First-principles data

Crystal & Symmetry & Case & Functional & Calculated E$_{gap}$ [eV] \\
\hline
In$_{3}$Ga$_{2}$AlP$_{6}$ & C222 & on the lattice of In3Ga2AlAs6 & r2SCANh & 1.41 \\
Ti$_{2}$WB$_{2}$ & P4/mbm & - & HISS+SOC & 0.00 \\